Simulation summary

[r²SCAN with HSE06 band edges] tetragonal strontium magnesium molybdate, Al substituting for Mg (Al_Mg), in the growth that favours it most (remark: further charges may be stable): defect formation energy at mid-gap = -1.41 eV
[HSE] Cu2HgSiSe1.5S2.5 (No. 31), chemically disordered alloy: computed band-gap bowing = 0.02 eV